DFT results

Calculations on LuCd3 (Cmcm) with DFT (r2SCAN) yield a real part of the dielectric function at 633 nm of -7.6 and an imaginary part of the dielectric function at 633 nm of 17.